Simulation summary

Formula	Symmetry	Theory	Remark	ΔE_mix vs. I41/amd NaLuO2 and I41/amd NaLuS2 [meV atom⁻¹]
LuNaOS	Fdd2	optB88-vdW	doubtful: it includes the strain energy of another functional's geometry	189.9